DFT results

| crystal | symmetry | method | wavelength (dip in reflectance) [nm] | reflectance (dip in reflectance) [%] |
|---|---|---|---|---|
| MgLa₂Si₃ | Fmmm, no. 69 | r²SCAN | 500 | 40 |
| AlMgY | P6̄2m, no. 189 | r²SCAN | 620 | 60 |
| Ga₃Zn₂ | P3̄m1, no. 164 | r²SCAN | 720 | 83 |
| AgCu5S4 | Pmmn | r²SCAN | 600 | 12 |
| InNb4O5F | P4/mmm | r²SCAN | 470 | 25 |
| AlZrMg | P6̄2m, no. 189 | r²SCAN | 690 | 54 |
| SnPtSc | P6̄2m, no. 189 | r²SCAN | 640 | 48 |
| Cu₅RhSc₆ | Cmmm, no. 65 | r²SCAN | 480 | 29 |
| ZnZrMg₂ | Pmmm, no. 47 | r²SCAN | 410 | 41 |
| La₄GeTeSe₂ | P2/m, no. 10 | r²SCAN+rVV10 | 400 | 25 |
| SnIrP | P2₁/c, no. 14 | r²SCAN | 580 | 35 |
| Ga₃IrScY₂Ge₂ | Amm2, no. 38 | r²SCAN | 560 | 49 |
| LaMg2Au4Zn | R-3m | r²SCAN | 550 | 62 |
| Ru₂CaGeP | I4mm, no. 107 | r²SCAN | 740 | 39 |
| Sr2MgRh4Sn3 | P-4m2 | r²SCAN | 560 | 53 |
| ZrTa2Te6 | C2/m | r²SCAN+rVV10 | 500 | 27 |